Within r²SCAN, RbInBiH (space group P3m1) (lattice parameters set to RbGaBiH values) is found to have a ⟨d<sub>NN</sub>⟩ of 2.295 Å and an In-site bond distance averaged over the first neighbor shell of 1.809 Å.
Within r2SCAN+rVV10, ordered Ta<sub>0.5</sub>Nb<sub>0.5</sub>ZrSe<sub>3</sub>Te (space group P3m1) (lattice parameters set to TaNbPt<sub>2</sub>Se<sub>6</sub>Te<sub>2</sub> values) is found to have a ⟨d<sub>NN</sub>⟩ of 2.663 Å and an avg. NN distance at the Zr site (6 neighbors) of 2.659 Å.
Within r²SCAN, ordered Zr<sub>0.5</sub>Ti<sub>2.5</sub>S<sub>4</sub> (space group Cmmm) (+3% axial strain along [001] at fixed cross-section) is found to have a ⟨d<sub>NN</sub>⟩ of 2.471 Å, a shortest bond length from Ti to its first coordination sphere of 2.436 Å and a d<sub>max</sub> from Ti to its first coordination shell of 2.535 Å.
Within r²SCAN, SrPtPb (space group P2<sub>1</sub>3) (+3% biaxial strain parallel to (001), zero out-of-plane strain) is found to have a ⟨d<sub>NN</sub>⟩ of 2.870 Å, a shortest bond length from Pt to its first coordination sphere of 2.725 Å and a d<sub>max</sub> from Pt to its first coordination shell of 2.729 Å.
Pb5Si8C (space group R3m) (on the lattice of Sn5Si8C) was studied in r²SCAN, where its ⟨d<sub>NN</sub>⟩ equals 2.384 Å and its Pb-site bond distance averaged over the first neighbor shell equals 2.625 Å.
Within r²SCAN, LaGa<sub>2</sub>Si<sub>2</sub> (space group P-3m1) (remark: doubtful: two programs disagree under PBEsol) is found to have a ⟨d<sub>NN</sub>⟩ of 2.631 Å and an avg. NN distance at the Ga site (4 neighbors) of 2.518 Å.
Within r²SCAN, MgVO<sub>3</sub> (space group Cmcm) (-3% biaxial strain parallel to (010), zero out-of-plane strain) is found to have a ⟨d<sub>NN</sub>⟩ of 1.802 Å, a shortest bond length from O to its first coordination sphere of 1.652 Å and a d<sub>max</sub> from O to its first coordination shell of 1.989 Å.
Within r²SCAN, VNiSi (space group Pnma) (+2.25% [001]/[100] shear strain) is found to have a ⟨d<sub>NN</sub>⟩ of 2.329 Å, a shortest bond length from V to its first coordination sphere of 2.494 Å and a d<sub>max</sub> from V to its first coordination shell of 3.262 Å.
InLu<sub>5</sub>N<sub>6</sub> (space group C2/m) (lattice parameters set to LaLu<sub>5</sub>N<sub>6</sub> values) was studied in PBEsol, where its ⟨d<sub>NN</sub>⟩ equals 2.367 Å and its avg. NN distance at the In site (6 neighbors) equals 2.455 Å.
Within r²SCAN, ordered HgSe<sub>0.75</sub>Te<sub>0.25</sub> (space group R3m) (lattice parameters set to Cd<sub>4</sub>Se<sub>3</sub>Te values) is found to have a ⟨d<sub>NN</sub>⟩ of 2.680 Å and an avg. NN distance at the Hg site (4 neighbors) of 2.707 Å.
Ti<sub>3</sub>Si<sub>5</sub>C<sub>8</sub> (space group P3m1) (+2% biaxial strain parallel to (11-20), zero out-of-plane strain) was studied in HSE06, where its ⟨d<sub>NN</sub>⟩ equals 1.934 Å, its shortest bond length from Si to its first coordination sphere equals 1.892 Å and its d<sub>max</sub> from Si to its first coordination shell equals 1.956 Å.
C<sub>2</sub>F<sub>6</sub>Se (space group P2<sub>1</sub>/m) (lattice parameters set to C<sub>2</sub>F<sub>6</sub>S values) was studied in rev-vdW-DF2, where its ⟨d<sub>NN</sub>⟩ equals 1.558 Å and its avg. NN distance at the Se site (4 neighbors) equals 1.769 Å.
Within r²SCAN, NbZrW2C4 (space group P2/m) (on the lattice of HfZrW2C4) is found to have a ⟨d<sub>NN</sub>⟩ of 2.222 Å and an avg. NN distance at the Nb site (6 neighbors) of 2.274 Å.
Zr4Mo2C3 (space group P3m1) (on the lattice of Ta4Mo2C3) was studied in r²SCAN, where its ⟨d<sub>NN</sub>⟩ equals 2.158 Å and its avg. NN distance at the Zr site (3 neighbors) equals 2.215 Å.
Ge<sub>6</sub>Se<sub>5</sub>Te (space group C2/m) (+3% axial strain along [100] at fixed cross-section) was studied in r²SCAN, where its ⟨d<sub>NN</sub>⟩ equals 2.639 Å, its shortest bond length from Se to its first coordination sphere equals 2.515 Å and its d<sub>max</sub> from Se to its first coordination shell equals 3.319 Å.
AgInSe2 (space group P42/m) (+1% uniaxial strain along [100], other dimensions held) was studied in HSE06, where its ⟨d<sub>NN</sub>⟩ equals 2.523 Å, its shortest bond length from Ag to its first coordination sphere equals 2.490 Å and its d<sub>max</sub> from Ag to its first coordination shell equals 2.494 Å.
Ga<sub>4</sub>B<sub>3</sub>N<sub>6</sub>P (space group R3m) (lattice parameters set to Al<sub>4</sub>B<sub>3</sub>N<sub>6</sub>P values) was studied in r²SCAN, where its ⟨d<sub>NN</sub>⟩ equals 1.709 Å and its Ga-site bond distance averaged over the first neighbor shell equals 1.876 Å.
Within PBEsol, VFeAs2 (space group Pmc21) (↑↓↑↓ spin order) is found to have a ⟨d<sub>NN</sub>⟩ of 2.370 Å.
BSc<sub>3</sub>Al<sub>3</sub>Sb<sub>7</sub> (space group R3m) (lattice parameters set to BGa<sub>3</sub>Al<sub>3</sub>Sb<sub>7</sub> values) was studied in r²SCAN, where its ⟨d<sub>NN</sub>⟩ equals 2.568 Å and its avg. NN distance at the Sc site (4 neighbors) equals 2.720 Å.
NbB<sub>2</sub> (space group P6<sub>3</sub>/mmc) (lattice parameters set to WB<sub>2</sub> values) was studied in r²SCAN, where its ⟨d<sub>NN</sub>⟩ equals 1.921 Å and its avg. NN distance at the Nb site (10 neighbors) equals 2.343 Å.
VTi<sub>2</sub>C<sub>2</sub> (space group P6<sub>3</sub>/mmc) (lattice parameters set to HfTi<sub>2</sub>C<sub>2</sub> values) was studied in PBEsol, where its ⟨d<sub>NN</sub>⟩ equals 2.095 Å and its avg. NN distance at the V site (6 neighbors) equals 2.176 Å.
Ag4Sn3Se8 (space group R-3m) (-2.4% biaxial strain in the (11-20) plane, other dimensions held) was studied in r²SCAN, where its ⟨d<sub>NN</sub>⟩ equals 2.625 Å, its shortest bond length from Sn to its first coordination sphere equals 2.699 Å and its d<sub>max</sub> from Sn to its first coordination shell equals 2.730 Å.
Cr<sub>5</sub>Si (space group P-3m1) (lattice parameters set to Fe<sub>5</sub>Si values) was studied in r²SCAN, where its ⟨d<sub>NN</sub>⟩ equals 2.439 Å and its avg. NN distance at the Cr site (8 neighbors) equals 2.458 Å.
Within PBEsol, TaNbVO<sub>6</sub> (space group Cm) (120° spiral spin structure) is found to have a ⟨d<sub>NN</sub>⟩ of 1.891 Å.